Computed values

With HSE06 on r2SCAN geometries, we obtain for a Ga atom (bonded to 4 O; 3.75 Å from the defect) at an O vacancy holding one H (charge -1; as H on metal; the missing O was bonded to 3 In and 1 Ga; nearest metals Ga at 2.0 Å, Ga at 2.2 Å, In at 2.3 Å, In at 2.3 Å and In at 2.9 Å) in InGaZnO4 (amorphous) (remark: such values missed their lab check; a learned potential made the glass; metals trap two of the electrons, and in HSE06 such forms are almost never as stable as charge +1; includes a lasting rearrangement of the glass) a quadrupole coupling C_Q of ⁷¹Ga of 15.6 MHz.

Calculations on a Ga atom (bonded to 4 O at 1.80 to 1.90 Å) (the higher in coupling of 2 such) in amorphous ternary oxide containing gallium and zinc in a mole ratio of 1 to 2 (quenched structure 1, no defects) with HSE06 on r2SCAN geometries (remark: such values missed their lab check; a learned potential made the glass; the sign means little, as η is near 1) yield a quadrupole coupling C_Q of ⁷¹Ga of 16.6 MHz.